Relaxed structures from a DFT study of the etch step *AlCl + HCl(g) → *AlCl-Cl + H (on 1 Cl) (HCl splitting its H-Cl bond; once the site has reacted with 1 HCl) on bare amorphous Al2O3

They can include metastable forms, forms that only their symmetry keeps from distorting, and reference structures, such as a clean host or a free molecule. Many lattices were held, and may come from another functional. Learned potentials proposed many of the starting structures, and made any amorphous part.

A slab (36 Al, 2 Cl, 8 H and 57 O atoms), relaxed in r2SCAN+rVV10 with the first 52 atoms held:
103
Lattice="10.3634 0 0 -0.0736 10.699 0 0 0 27.5" pbc="T T F"
H 0.559 4.656 6
H 9.607 0.713 6.199
H 5.632 10.403 6.731
O 0.467 5.129 6.829
O 9.748 10.666 6.761
H 9.216 6.821 7.071
O 5.081 10.394 7.52
H 5.85 3.325 7.611
H 1.074 0.032 7.696
O 8.667 6.339 7.703
O 9.895 2.857 7.856
O 7.309 9.059 7.923
O 7.394 1.112 8.008
O 5.21 2.731 8.013
O 2.407 3.369 8.13
Al 9.449 4.684 8.081
Al 1.776 5.05 8.104
O 2.843 6.349 8.106
Al 8.641 10.293 8.097
O 1.708 0.529 8.281
Al 1.059 2.227 8.485
Al 5.694 1.061 8.626
O 7.882 4.029 8.639
O 9.609 8.793 8.656
Al 8.473 2.212 8.85
Al 5.698 9.097 8.78
Al 8.071 7.672 8.858
O 3.776 9.044 9.201
Al 3.864 3.176 9.336
O 0.419 4.942 9.326
O 9.387 0.712 9.424
Al 3.141 7.388 9.432
O 4.031 1.361 9.509
O 6.329 7.542 9.528
Al 2.936 10.63 9.5
O 5.972 10.427 9.972
Al 6.879 4.149 10.114
O 0.801 2.328 10.245
O 5.134 4.168 10.174
Al 10.305 8.272 10.16
O 1.593 7.613 10.329
O 9.011 7.104 10.36
O 7.605 2.534 10.503
O 2.728 4.054 10.619
Al 0.226 0.58 10.739
O 4.096 6.629 10.674
Al 0.954 4.024 10.781
O 1.936 10.629 10.955
O 7.274 5.504 11.122
Al 5.875 6.843 11.183
O 9.971 9.604 11.252
Al 4.009 4.947 11.604
Al 5.886 10.117 11.675
Al 8.962 6.043 11.774
Al 8.098 1.833 11.997
O 10.144 4.607 12.003
Al 1.819 7.171 12.042
O 6.288 8.396 12.135
O 9.779 1.381 12.173
O 7.247 0.373 12.48
O 0.087 7.328 12.469
O 4.397 10.543 12.533
O 2.445 5.625 12.61
O 4.585 3.474 12.675
O 5.199 5.969 12.671
Al 2.524 10.363 12.693
O 2.522 8.523 12.898
Al 10.105 9.005 12.951
O 2.346 1.509 13.202
O 7.591 2.81 13.414
Al 0.602 1.386 13.506
O 8.535 5.835 13.498
O 0.763 10.332 13.541
Al 3.504 2.638 13.813
Al 5.922 3.255 13.827
Al 6.891 8.336 13.801
O 8.532 9.05 13.795
Al 9.901 4.635 13.877
Al 7.772 10.626 14.141
O -0.006 2.872 14.205
Al 4.831 0.041 14.313
Al 2.384 5.391 14.379
Al 5.092 6.069 14.403
O 5.002 1.802 14.497
O 6.251 9.842 14.584
Al 2.626 8.39 14.716
O 3.022 3.9 14.839
O 0.706 5.552 14.822
Al 8.727 2.632 14.888
O 6.087 4.649 14.891
O 3.493 6.744 14.876
O 6.482 7.072 14.882
O 3.368 9.944 14.895
Al 7.671 5.657 15.052
O 8.61 0.977 15.211
O 8.702 4.256 15.422
O 1.049 8.158 15.352
Al 0.271 6.795 16.02
O 8.817 6.768 16.105
H 8.395 7.509 16.551
H 3.369 6.048 17.813
Cl 4.66 5.912 17.856
Cl 1.048 6.227 17.93

A slab (36 Al, 2 Cl, 8 H and 57 O atoms), relaxed in r2SCAN+rVV10 with the first 52 atoms held:
103
Lattice="10.3634 0 0 -0.0736 10.699 0 0 0 27.5" pbc="T T F"
H 0.559 4.656 6
H 9.607 0.713 6.199
H 5.632 10.403 6.731
O 0.467 5.129 6.829
O 9.748 10.666 6.761
H 9.216 6.821 7.071
O 5.081 10.394 7.52
H 5.85 3.325 7.611
H 1.074 0.032 7.696
O 8.667 6.339 7.703
O 9.895 2.857 7.856
O 7.309 9.059 7.923
O 7.394 1.112 8.008
O 5.21 2.731 8.013
O 2.407 3.369 8.13
Al 9.449 4.684 8.081
Al 1.776 5.05 8.104
O 2.843 6.349 8.106
Al 8.641 10.293 8.097
O 1.708 0.529 8.281
Al 1.059 2.227 8.485
Al 5.694 1.061 8.626
O 7.882 4.029 8.639
O 9.609 8.793 8.656
Al 8.473 2.212 8.85
Al 5.698 9.097 8.78
Al 8.071 7.672 8.858
O 3.776 9.044 9.201
Al 3.864 3.176 9.336
O 0.419 4.942 9.326
O 9.387 0.712 9.424
Al 3.141 7.388 9.432
O 4.031 1.361 9.509
O 6.329 7.542 9.528
Al 2.936 10.63 9.5
O 5.972 10.427 9.972
Al 6.879 4.149 10.114
O 0.801 2.328 10.245
O 5.134 4.168 10.174
Al 10.305 8.272 10.16
O 1.593 7.613 10.329
O 9.011 7.104 10.36
O 7.605 2.534 10.503
O 2.728 4.054 10.619
Al 0.226 0.58 10.739
O 4.096 6.629 10.674
Al 0.954 4.024 10.781
O 1.936 10.629 10.955
O 7.274 5.504 11.122
Al 5.875 6.843 11.183
O 9.971 9.604 11.252
Al 4.009 4.947 11.604
Al 5.888 10.118 11.676
Al 8.965 6.042 11.773
Al 8.097 1.834 11.998
O 10.151 4.611 12.008
Al 1.826 7.172 12.042
O 6.287 8.396 12.138
O 9.779 1.384 12.173
O 7.25 0.372 12.482
O 0.095 7.326 12.468
O 4.4 10.55 12.536
O 2.45 5.629 12.628
O 4.582 3.478 12.681
O 5.203 5.962 12.657
Al 2.526 10.369 12.686
O 2.546 8.525 12.886
Al 10.116 9.002 12.958
O 2.346 1.515 13.203
O 7.586 2.814 13.413
Al 0.601 1.39 13.507
O 8.535 5.836 13.495
O 0.773 10.337 13.531
Al 3.502 2.641 13.819
Al 5.918 3.256 13.833
Al 6.897 8.34 13.804
O 8.538 9.05 13.791
Al 9.903 4.642 13.888
Al 7.781 10.624 14.143
O -0.006 2.878 14.206
Al 4.837 0.043 14.316
Al 2.38 5.393 14.399
Al 5.088 6.07 14.376
O 5 1.804 14.503
O 6.259 9.846 14.587
Al 2.638 8.39 14.702
Al 8.725 2.636 14.883
O 3.021 3.899 14.851
O 6.071 4.655 14.9
O 0.704 5.545 14.861
O 3.503 6.739 14.897
O 6.461 7.073 14.869
O 3.382 9.938 14.906
Al 7.663 5.665 15.047
O 8.62 0.981 15.206
O 1.038 8.161 15.275
O 8.689 4.257 15.419
Al 0.23 6.841 15.99
O 8.788 6.789 16.054
H 8.409 7.495 16.602
Cl 0.868 6.505 18.009
Cl 8.855 9.102 18.212
H 9.819 8.25 18.43

A slab (36 Al, 2 Cl, 8 H and 57 O atoms), relaxed in r2SCAN+rVV10 with the first 52 atoms held:
103
Lattice="10.3634 0 0 -0.0736 10.699 0 0 0 27.5" pbc="T T F"
H 0.559 4.656 6
H 9.607 0.713 6.199
H 5.632 10.403 6.731
O 0.467 5.129 6.829
O 9.748 10.666 6.761
H 9.216 6.821 7.071
O 5.081 10.394 7.52
H 5.85 3.325 7.611
H 1.074 0.032 7.696
O 8.667 6.339 7.703
O 9.895 2.857 7.856
O 7.309 9.059 7.923
O 7.394 1.112 8.008
O 5.21 2.731 8.013
O 2.407 3.369 8.13
Al 9.449 4.684 8.081
Al 1.776 5.05 8.104
O 2.843 6.349 8.106
Al 8.641 10.293 8.097
O 1.708 0.529 8.281
Al 1.059 2.227 8.485
Al 5.694 1.061 8.626
O 7.882 4.029 8.639
O 9.609 8.793 8.656
Al 8.473 2.212 8.85
Al 5.698 9.097 8.78
Al 8.071 7.672 8.858
O 3.776 9.044 9.201
Al 3.864 3.176 9.336
O 0.419 4.942 9.326
O 9.387 0.712 9.424
Al 3.141 7.388 9.432
O 4.031 1.361 9.509
O 6.329 7.542 9.528
Al 2.936 10.63 9.5
O 5.972 10.427 9.972
Al 6.879 4.149 10.114
O 0.801 2.328 10.245
O 5.134 4.168 10.174
Al 10.305 8.272 10.16
O 1.593 7.613 10.329
O 9.011 7.104 10.36
O 7.605 2.534 10.503
O 2.728 4.054 10.619
Al 0.226 0.58 10.739
O 4.096 6.629 10.674
Al 0.954 4.024 10.781
O 1.936 10.629 10.955
O 7.274 5.504 11.122
Al 5.875 6.843 11.183
O 9.971 9.604 11.252
Al 4.009 4.947 11.604
Al 8.952 6.036 11.75
Al 5.853 10.134 11.676
Al 8.11 1.865 12.022
O 10.123 4.617 11.969
Al 1.851 7.175 12.056
O 6.245 8.411 12.145
O 9.781 1.359 12.179
O 7.252 0.375 12.424
O 0.115 7.314 12.465
O 2.469 5.617 12.612
O 4.376 10.535 12.588
O 4.57 3.452 12.711
O 5.215 5.951 12.651
Al 2.481 10.351 12.703
Al 10.09 8.971 12.909
O 2.54 8.5 12.982
O 2.276 1.431 13.322
O 7.592 2.73 13.53
O 8.519 5.862 13.46
Al 0.463 1.29 13.648
O 0.761 10.233 13.563
Al 3.462 2.594 13.835
Al 9.898 4.659 13.83
Al 6.87 8.372 13.801
O 8.531 9.007 13.751
Al 5.91 3.222 13.88
Al 7.868 10.636 14.027
O 0.057 2.951 14.16
Al 4.848 0.023 14.369
Al 2.395 5.358 14.379
Al 5.101 6.061 14.37
O 4.975 1.787 14.548
O 6.349 9.926 14.602
O 0.711 5.594 14.755
Al 2.666 8.345 14.82
O 9.066 0.91 14.867
O 2.993 3.861 14.867
O 6.088 4.661 14.902
O 3.523 6.681 14.907
O 6.463 7.095 14.867
Al 8.892 2.646 15.016
Al 7.671 5.689 15.014
O 3.504 9.832 15.058
O 8.724 4.321 15.38
O 1.189 8.07 15.662
Al 0.262 6.702 16.059
O 8.81 6.824 16.052
H 8.439 7.677 16.296
Cl 9.766 2.445 17.394
H 10.162 3.713 17.495
Cl 0.667 5.627 17.896

A slab (36 Al, 2 Cl, 8 H and 57 O atoms), relaxed in r2SCAN+rVV10 with the first 52 atoms held:
103
Lattice="10.3634 0 0 -0.0736 10.699 0 0 0 27.5" pbc="T T F"
H 0.559 4.656 6
H 9.607 0.713 6.199
H 5.632 10.403 6.731
O 0.467 5.129 6.829
O 9.748 10.666 6.761
H 9.216 6.821 7.071
O 5.081 10.394 7.52
H 5.85 3.325 7.611
H 1.074 0.032 7.696
O 8.667 6.339 7.703
O 9.895 2.857 7.856
O 7.309 9.059 7.923
O 7.394 1.112 8.008
O 5.21 2.731 8.013
O 2.407 3.369 8.13
Al 9.449 4.684 8.081
Al 1.776 5.05 8.104
O 2.843 6.349 8.106
Al 8.641 10.293 8.097
O 1.708 0.529 8.281
Al 1.059 2.227 8.485
Al 5.694 1.061 8.626
O 7.882 4.029 8.639
O 9.609 8.793 8.656
Al 8.473 2.212 8.85
Al 5.698 9.097 8.78
Al 8.071 7.672 8.858
O 3.776 9.044 9.201
Al 3.864 3.176 9.336
O 0.419 4.942 9.326
O 9.387 0.712 9.424
Al 3.141 7.388 9.432
O 4.031 1.361 9.509
O 6.329 7.542 9.528
Al 2.936 10.63 9.5
O 5.972 10.427 9.972
Al 6.879 4.149 10.114
O 0.801 2.328 10.245
O 5.134 4.168 10.174
Al 10.305 8.272 10.16
O 1.593 7.613 10.329
O 9.011 7.104 10.36
O 7.605 2.534 10.503
O 2.728 4.054 10.619
Al 0.226 0.58 10.739
O 4.096 6.629 10.674
Al 0.954 4.024 10.781
O 1.936 10.629 10.955
O 7.274 5.504 11.122
Al 5.875 6.843 11.183
O 9.971 9.604 11.252
Al 4.009 4.947 11.604
Al 5.888 10.116 11.673
Al 8.971 6.049 11.776
Al 8.099 1.843 11.994
O 10.146 4.596 12.013
Al 1.823 7.163 12.033
O 6.291 8.398 12.138
O 9.778 1.4 12.17
O 0.087 7.309 12.446
O 7.251 0.38 12.469
O 4.403 10.555 12.533
O 2.452 5.626 12.626
O 4.6 3.482 12.68
O 5.199 5.97 12.661
Al 2.532 10.38 12.675
O 2.535 8.535 12.855
Al 10.158 8.983 13
O 2.363 1.542 13.175
O 7.591 2.791 13.436
Al 0.626 1.42 13.473
O 8.527 5.831 13.498
O 0.781 10.375 13.518
Al 3.515 2.654 13.816
Al 5.924 3.262 13.843
Al 6.905 8.341 13.803
O 8.546 9.064 13.795
Al 9.894 4.638 13.889
Al 7.771 10.631 14.116
O -0.016 2.862 14.229
Al 4.829 0.044 14.314
Al 2.373 5.398 14.401
Al 5.081 6.082 14.38
O 5.002 1.807 14.507
O 6.255 9.851 14.571
Al 2.609 8.397 14.668
O 3.033 3.911 14.847
O 0.695 5.547 14.843
Al 8.72 2.633 14.905
O 6.07 4.665 14.904
O 3.485 6.76 14.886
O 6.462 7.082 14.874
O 3.359 9.942 14.884
Al 7.665 5.675 15.06
O 0.946 8.185 15.095
O 8.565 0.971 15.258
O 8.684 4.257 15.429
Al 0.236 6.874 15.958
O 8.793 6.792 16.071
H 8.421 7.588 16.487
H 8.714 10.6 16.616
Cl 8.72 9.661 17.541
Cl 1.103 6.552 17.855

A slab (36 Al, 2 Cl, 8 H and 57 O atoms), relaxed in r2SCAN+rVV10 with the first 52 atoms held:
103
Lattice="10.3634 0 0 -0.0736 10.699 0 0 0 27.5" pbc="T T F"
H 0.559 4.656 6
H 9.607 0.713 6.199
H 5.632 10.403 6.731
O 0.467 5.129 6.829
O 9.748 10.666 6.761
H 9.216 6.821 7.071
O 5.081 10.394 7.52
H 5.85 3.325 7.611
H 1.074 0.032 7.696
O 8.667 6.339 7.703
O 9.895 2.857 7.856
O 7.309 9.059 7.923
O 7.394 1.112 8.008
O 5.21 2.731 8.013
O 2.407 3.369 8.13
Al 9.449 4.684 8.081
Al 1.776 5.05 8.104
O 2.843 6.349 8.106
Al 8.641 10.293 8.097
O 1.708 0.529 8.281
Al 1.059 2.227 8.485
Al 5.694 1.061 8.626
O 7.882 4.029 8.639
O 9.609 8.793 8.656
Al 8.473 2.212 8.85
Al 5.698 9.097 8.78
Al 8.071 7.672 8.858
O 3.776 9.044 9.201
Al 3.864 3.176 9.336
O 0.419 4.942 9.326
O 9.387 0.712 9.424
Al 3.141 7.388 9.432
O 4.031 1.361 9.509
O 6.329 7.542 9.528
Al 2.936 10.63 9.5
O 5.972 10.427 9.972
Al 6.879 4.149 10.114
O 0.801 2.328 10.245
O 5.134 4.168 10.174
Al 10.305 8.272 10.16
O 1.593 7.613 10.329
O 9.011 7.104 10.36
O 7.605 2.534 10.503
O 2.728 4.054 10.619
Al 0.226 0.58 10.739
O 4.096 6.629 10.674
Al 0.954 4.024 10.781
O 1.936 10.629 10.955
O 7.274 5.504 11.122
Al 5.875 6.843 11.183
O 9.971 9.604 11.252
Al 4.009 4.947 11.604
Al 5.888 10.118 11.676
Al 8.966 6.043 11.773
Al 8.096 1.834 11.998
O 10.152 4.611 12.008
Al 1.827 7.173 12.042
O 6.286 8.396 12.139
O 9.778 1.385 12.173
O 7.249 0.373 12.484
O 0.096 7.325 12.467
O 4.4 10.549 12.539
O 2.451 5.63 12.628
O 4.583 3.477 12.681
O 5.202 5.962 12.657
Al 2.526 10.37 12.683
O 2.547 8.527 12.886
Al 10.118 9.001 12.961
O 2.347 1.515 13.203
O 7.586 2.815 13.411
Al 0.602 1.391 13.506
O 8.536 5.837 13.495
O 0.774 10.339 13.531
Al 3.503 2.64 13.819
Al 5.919 3.256 13.832
Al 6.898 8.341 13.805
O 8.539 9.051 13.792
Al 9.904 4.642 13.887
Al 7.781 10.625 14.145
O -0.006 2.879 14.205
Al 4.837 0.042 14.319
Al 2.381 5.392 14.399
Al 5.087 6.071 14.376
O 5.001 1.805 14.504
O 6.259 9.846 14.588
Al 2.638 8.39 14.702
Al 8.725 2.638 14.881
O 3.022 3.899 14.851
O 6.071 4.656 14.9
O 0.705 5.544 14.862
O 3.502 6.739 14.898
O 6.461 7.074 14.87
O 3.385 9.934 14.914
Al 7.662 5.665 15.046
O 8.616 0.985 15.207
O 1.03 8.164 15.258
O 8.689 4.258 15.418
Al 0.229 6.845 15.983
O 8.787 6.786 16.055
H 8.408 7.492 16.604
Cl 0.882 6.525 18
Cl 8.869 9.102 18.19
H 9.836 8.253 18.414

A slab (36 Al, 2 Cl, 8 H and 57 O atoms), relaxed in r2SCAN+rVV10 with the first 52 atoms held:
103
Lattice="10.3634 0 0 -0.0736 10.699 0 0 0 27.5" pbc="T T F"
H 0.559 4.656 6
H 9.607 0.713 6.199
H 5.632 10.403 6.731
O 0.467 5.129 6.829
O 9.748 10.666 6.761
H 9.216 6.821 7.071
O 5.081 10.394 7.52
H 5.85 3.325 7.611
H 1.074 0.032 7.696
O 8.667 6.339 7.703
O 9.895 2.857 7.856
O 7.309 9.059 7.923
O 7.394 1.112 8.008
O 5.21 2.731 8.013
O 2.407 3.369 8.13
Al 9.449 4.684 8.081
Al 1.776 5.05 8.104
O 2.843 6.349 8.106
Al 8.641 10.293 8.097
O 1.708 0.529 8.281
Al 1.059 2.227 8.485
Al 5.694 1.061 8.626
O 7.882 4.029 8.639
O 9.609 8.793 8.656
Al 8.473 2.212 8.85
Al 5.698 9.097 8.78
Al 8.071 7.672 8.858
O 3.776 9.044 9.201
Al 3.864 3.176 9.336
O 0.419 4.942 9.326
O 9.387 0.712 9.424
Al 3.141 7.388 9.432
O 4.031 1.361 9.509
O 6.329 7.542 9.528
Al 2.936 10.63 9.5
O 5.972 10.427 9.972
Al 6.879 4.149 10.114
O 0.801 2.328 10.245
O 5.134 4.168 10.174
Al 10.305 8.272 10.16
O 1.593 7.613 10.329
O 9.011 7.104 10.36
O 7.605 2.534 10.503
O 2.728 4.054 10.619
Al 0.226 0.58 10.739
O 4.096 6.629 10.674
Al 0.954 4.024 10.781
O 1.936 10.629 10.955
O 7.274 5.504 11.122
Al 5.875 6.843 11.183
O 9.971 9.604 11.252
Al 4.009 4.947 11.604
Al 5.888 10.118 11.676
Al 8.965 6.042 11.773
Al 8.096 1.833 11.998
O 10.152 4.611 12.008
Al 1.826 7.172 12.043
O 6.287 8.396 12.139
O 9.778 1.384 12.173
O 7.248 0.373 12.484
O 0.095 7.326 12.469
O 4.399 10.55 12.538
O 2.451 5.629 12.628
O 4.582 3.477 12.681
O 5.204 5.961 12.657
Al 2.525 10.369 12.685
O 2.544 8.526 12.889
Al 10.115 9.002 12.959
O 2.345 1.514 13.203
O 7.586 2.814 13.412
Al 0.6 1.39 13.507
O 8.535 5.836 13.495
O 0.772 10.338 13.533
Al 3.502 2.64 13.818
Al 5.918 3.255 13.832
Al 6.896 8.341 13.806
O 8.537 9.051 13.792
Al 9.903 4.643 13.887
Al 7.781 10.625 14.145
O -0.005 2.879 14.205
Al 4.837 0.042 14.317
Al 2.38 5.392 14.399
Al 5.088 6.07 14.376
O 5 1.804 14.504
O 6.259 9.847 14.59
Al 2.639 8.389 14.705
Al 8.725 2.637 14.883
O 3.02 3.898 14.851
O 6.071 4.655 14.9
O 0.704 5.544 14.862
O 3.503 6.738 14.898
O 6.461 7.073 14.87
O 3.383 9.936 14.911
Al 7.663 5.665 15.046
O 8.621 0.983 15.205
O 1.039 8.159 15.279
O 8.69 4.258 15.42
Al 0.23 6.839 15.992
O 8.787 6.788 16.054
H 8.407 7.489 16.608
Cl 0.862 6.493 18.012
Cl 8.834 9.069 18.244
H 9.807 8.225 18.456

A slab (36 Al, 2 Cl, 8 H and 57 O atoms), relaxed in r2SCAN+rVV10 with the first 52 atoms held:
103
Lattice="10.3634 0 0 -0.0736 10.699 0 0 0 27.5" pbc="T T F"
H 0.559 4.656 6
H 9.607 0.713 6.199
H 5.632 10.403 6.731
O 0.467 5.129 6.829
O 9.748 10.666 6.761
H 9.216 6.821 7.071
O 5.081 10.394 7.52
H 5.85 3.325 7.611
H 1.074 0.032 7.696
O 8.667 6.339 7.703
O 9.895 2.857 7.856
O 7.309 9.059 7.923
O 7.394 1.112 8.008
O 5.21 2.731 8.013
O 2.407 3.369 8.13
Al 9.449 4.684 8.081
Al 1.776 5.05 8.104
O 2.843 6.349 8.106
Al 8.641 10.293 8.097
O 1.708 0.529 8.281
Al 1.059 2.227 8.485
Al 5.694 1.061 8.626
O 7.882 4.029 8.639
O 9.609 8.793 8.656
Al 8.473 2.212 8.85
Al 5.698 9.097 8.78
Al 8.071 7.672 8.858
O 3.776 9.044 9.201
Al 3.864 3.176 9.336
O 0.419 4.942 9.326
O 9.387 0.712 9.424
Al 3.141 7.388 9.432
O 4.031 1.361 9.509
O 6.329 7.542 9.528
Al 2.936 10.63 9.5
O 5.972 10.427 9.972
Al 6.879 4.149 10.114
O 0.801 2.328 10.245
O 5.134 4.168 10.174
Al 10.305 8.272 10.16
O 1.593 7.613 10.329
O 9.011 7.104 10.36
O 7.605 2.534 10.503
O 2.728 4.054 10.619
Al 0.226 0.58 10.739
O 4.096 6.629 10.674
Al 0.954 4.024 10.781
O 1.936 10.629 10.955
O 7.274 5.504 11.122
Al 5.875 6.843 11.183
O 9.971 9.604 11.252
Al 4.009 4.947 11.604
Al 5.888 10.119 11.676
Al 8.967 6.043 11.773
Al 8.096 1.835 11.999
O 10.152 4.609 12.009
Al 1.828 7.172 12.04
O 6.284 8.397 12.138
O 9.778 1.388 12.173
O 7.25 0.373 12.483
O 0.096 7.323 12.464
O 4.4 10.552 12.539
O 2.451 5.63 12.63
O 4.584 3.478 12.682
O 5.203 5.963 12.658
Al 2.527 10.373 12.68
O 2.55 8.529 12.879
Al 10.124 8.998 12.965
O 2.348 1.519 13.202
O 7.587 2.814 13.415
Al 0.603 1.394 13.504
O 8.534 5.834 13.495
O 0.777 10.343 13.527
Al 3.504 2.643 13.82
Al 5.92 3.256 13.834
Al 6.897 8.341 13.802
O 8.539 9.048 13.791
Al 9.902 4.641 13.889
Al 7.784 10.623 14.143
O -0.005 2.878 14.208
Al 4.837 0.043 14.318
Al 2.378 5.394 14.401
Al 5.086 6.072 14.377
O 5 1.805 14.507
O 6.26 9.847 14.586
Al 2.637 8.391 14.693
Al 8.726 2.635 14.887
O 3.022 3.902 14.852
O 6.069 4.656 14.901
O 0.702 5.542 14.867
O 3.5 6.742 14.897
O 6.461 7.075 14.869
O 3.388 9.931 14.916
Al 7.661 5.664 15.046
O 8.62 0.98 15.208
O 1.019 8.167 15.227
O 8.688 4.258 15.421
Al 0.225 6.854 15.975
O 8.783 6.785 16.061
H 8.405 7.533 16.549
Cl 9.079 9.363 17.903
Cl 0.892 6.577 17.992
H 9.988 8.493 18.246

A slab (36 Al, 2 Cl, 8 H and 57 O atoms), relaxed in r2SCAN+rVV10 with the first 52 atoms held:
103
Lattice="10.3634 0 0 -0.0736 10.699 0 0 0 27.5" pbc="T T F"
H 0.559 4.656 6
H 9.607 0.713 6.199
H 5.632 10.403 6.731
O 0.467 5.129 6.829
O 9.748 10.666 6.761
H 9.216 6.821 7.071
O 5.081 10.394 7.52
H 5.85 3.325 7.611
H 1.074 0.032 7.696
O 8.667 6.339 7.703
O 9.895 2.857 7.856
O 7.309 9.059 7.923
O 7.394 1.112 8.008
O 5.21 2.731 8.013
O 2.407 3.369 8.13
Al 9.449 4.684 8.081
Al 1.776 5.05 8.104
O 2.843 6.349 8.106
Al 8.641 10.293 8.097
O 1.708 0.529 8.281
Al 1.059 2.227 8.485
Al 5.694 1.061 8.626
O 7.882 4.029 8.639
O 9.609 8.793 8.656
Al 8.473 2.212 8.85
Al 5.698 9.097 8.78
Al 8.071 7.672 8.858
O 3.776 9.044 9.201
Al 3.864 3.176 9.336
O 0.419 4.942 9.326
O 9.387 0.712 9.424
Al 3.141 7.388 9.432
O 4.031 1.361 9.509
O 6.329 7.542 9.528
Al 2.936 10.63 9.5
O 5.972 10.427 9.972
Al 6.879 4.149 10.114
O 0.801 2.328 10.245
O 5.134 4.168 10.174
Al 10.305 8.272 10.16
O 1.593 7.613 10.329
O 9.011 7.104 10.36
O 7.605 2.534 10.503
O 2.728 4.054 10.619
Al 0.226 0.58 10.739
O 4.096 6.629 10.674
Al 0.954 4.024 10.781
O 1.936 10.629 10.955
O 7.274 5.504 11.122
Al 5.875 6.843 11.183
O 9.971 9.604 11.252
Al 4.009 4.947 11.604
Al 8.936 6.023 11.735
Al 5.845 10.141 11.67
Al 8.041 1.695 12.008
O 10.192 4.708 11.961
Al 1.853 7.195 12.06
O 9.771 1.336 12.176
O 6.258 8.41 12.16
O 7.156 0.313 12.435
O 0.146 7.384 12.512
O 2.487 5.645 12.642
O 5.218 5.944 12.634
O 4.375 10.522 12.633
O 4.538 3.475 12.726
Al 2.503 10.387 12.691
Al 10.064 9.039 12.913
O 2.606 8.512 12.975
O 2.279 1.441 13.329
O 7.571 2.771 13.426
O 8.596 5.874 13.47
Al 0.455 1.315 13.636
O 0.797 10.237 13.603
Al 5.912 3.25 13.848
Al 10.015 4.76 13.823
Al 6.949 8.537 13.779
Al 3.467 2.593 13.861
O 0.089 3.032 14.042
O 8.651 9.018 13.975
Al 5.206 6.121 14.337
Al 4.983 0.058 14.383
Al 2.471 5.356 14.396
O 4.995 1.824 14.559
Al 8.83 2.725 14.718
Al 2.886 8.349 14.733
O 0.804 5.703 14.824
O 6.561 7.158 14.784
O 6.467 9.981 14.79
O 9.204 1.045 14.935
O 2.975 3.841 14.908
O 6.141 4.697 14.876
O 3.599 6.692 14.918
Al 7.739 5.71 15.014
O 3.649 9.821 15.118
Al 8.201 10.303 15.143
O 8.78 4.303 15.389
O 1.282 8.171 15.659
O 8.872 6.78 16.108
H 1.039 9.022 16.052
Al 0.294 6.697 16.175
H 8.498 7.592 16.498
Cl 8.637 9.651 17.151
Cl 0.993 6.178 18.076
